DFT results

compound	space group	functional	volume [A^3/atom]
Zr$_2$Ti$_3$MoN$_6$	Cm, #8	DFT-PBEsol	10
ScTe$_2$Sb$_3$Se	R3m, #160	DFT-PBE	29